WTiC (Pna21) | r2SCAN | density of states within about 0.4 eV of the Fermi energy: 0.401 states/eV per atom
Pb6O (P-31c, No. 163), ε_biax = -3% in the (0001) plane | revPBE | density of states within about 0.4 eV of the Fermi energy: 0.425 states/eV per atom